DFT results

ScIrO4 [No. 14], Pd substitutional on Ir (Pd_Ir), 1 in 8
functional: HSE06
remark: doubtful: it includes the strain energy of another functional's geometry
substitution energy: 1.57 eV

NiGeO3(0001) surface [No. 148], 18.2 Å film
functional: r2SCAN+rVV10
ionization potential: 5.36 eV

PbCd2Se3(010) surface [No. 15], 18.5 Å film
functional: HSE06
theoretical smallest direct gap: 1.294 eV

K2Li2ThS4 [No. 12], P substitutional on S (P_S) (next to 1 Li), 1 in 16
functional: DD-r2SCANH
theoretical gap between filled and empty levels: 2.172 eV
net spin moment of the cell: 1 μB
largest spin moment on one atom: 0.535 μB